{"formula": "Nb4SiC2As", "sg": "P-6m2", "xc": "DFT-r2SCAN", "computed VBM–CBM gap [eV]": 0.0}
{"formula": "ordered Hf0.5Zr1.5Ir", "sg": "Pmc21", "xc": "DFT-r2SCAN", "bare intraband plasma frequency ħω_p [eV]": 3.09, "minimum unscreened plasma energy over polarizations [eV]": 2.71, "lowest plasmon frequency [eV]": 14.58, "solar absorptance at zero transmittance [%]": 48, "luminous transmittance of a 10 nm thick film [%]": 25, "hyperbolic spectral bandwidth Δ(ħω) [eV]": 0.00}
{"formula": "SrPt4P6", "sg": "C2/c", "xc": "DFT-r2SCAN", "electron occupation of the 5d subshell per platinum atom": 8.8, "centre of gravity of the occupied Pt 5d states with respect to the top of the valence band [eV]": -3.81, "electron occupation of the 3p subshell per phosphorus atom": 3.6, "centre of gravity of the occupied P 3p states with respect to the top of the valence band [eV]": -4.02}
{"formula": "(VO)2(SeO3)2·5H2O", "sg": "C2/c", "xc": "r2SCAN+U+rVV10", "E_hull [meV per atom]": 0.0, "ρ [g/cm³]": 2.95}
{"formula": "Lu2Co12P7", "sg": "P-6", "xc": "DFT-r2SCAN", "electron occupation of the 5d subshell per lutetium atom": 2.6, "electron occupation of the 4f subshell per lutetium atom": 14, "normalized first moment of the occupied Lu 4f projected density of states about E_F [eV]": -4.63, "electron occupation of the 3d subshell per cobalt atom": 7.9, "normalized first moment of the occupied Co 3d projected density of states about E_F [eV]": -2.28, "electron occupation of the 3p subshell per phosphorus atom": 3.7}
{"formula": "BiSc2NbO8", "sg": "Cmmm", "xc": "DFT-r2SCAN", "electron occupation of the 4d subshell per niobium atom": 2.4, "centre of gravity of the occupied Nb 4d states with respect to the top of the valence band [eV]": -3.83, "electron occupation of the 2p subshell per oxygen atom": 4.9, "centre of gravity of the occupied O 2p states with respect to the top of the valence band [eV]": -2.32}
{"formula": "CaPd4Sb2", "sg": "P42/mnm", "xc": "DFT-r2SCAN", "modulus of elasticity in shear [GPa]": 31.2, "Young's modulus (Y) [GPa]": 85.6, "Poisson's ratio": 0.37, "ρ [g/cm³]": 8.61, "bulk modulus −V(∂P/∂V) [GPa]": 109, "A^U": 1.0}
{"formula": "CrGa3", "sg": "P42/mnm", "xc": "DFT-r2SCAN", "electron occupation of the 3d subshell per chromium atom": 5.5, "centre of gravity of the occupied Cr 3d states with respect to the top of the valence band [eV]": -1.52, "electron occupation of the 4s subshell per gallium atom": 1.1, "centre of gravity of the occupied Ga 4s states with respect to the top of the valence band [eV]": -5.85, "electron occupation of the 4p subshell per gallium atom": 1.9, "centre of gravity of the occupied Ga 4p states with respect to the top of the valence band [eV]": -3.47}
{"formula": "Ti4ZnN2", "sg": "Cmcm", "xc": "DFT-r2SCAN", "Ti 3d partial density of states at the Fermi level per eV per Ti atom": 0.53, "Zn 3d partial density of states at the Fermi level per eV per Zn atom": 0.020, "N 2p partial density of states at the Fermi level per eV per N atom": 0.031}
{"formula": "Ca3PuTe4", "sg": "P4/mmm", "xc": "r2SCAN+rVV10", "mean net atomic charge of Ca from Bader analysis [e]": 1.47, "mean net atomic charge of Pu from Bader analysis [e]": 1.37, "mean net atomic charge of Te from Bader analysis [e]": -1.44}
{"formula": "Rb2CdI2Cl2", "sg": "I4/mmm", "xc": "r2SCAN shifted to the HSE06 gap with spin–orbit coupling", "n_∞": 1.83, "clamped-ion dielectric permittivity ε(∞)": 3.34, "refractive index n (λ = 589 nm)": 1.88, "optical anisotropy Δn in the long-wavelength limit": 0.087, "optical birefringence at 589 nm": 0.113, "reciprocal dispersive power": 21}
{"formula": "Mn3O2(BO3)", "sg": "P2/m", "xc": "r2SCAN+U", "elastic tensor component C44 [GPa]": 22.0, "elastic tensor component C55 [GPa]": 71.3, "elastic tensor component C66 [GPa]": 31.2, "elastic tensor component C15 [GPa]": 6.6, "elastic tensor component C25 [GPa]": 4.1, "elastic tensor component C35 [GPa]": 9.0}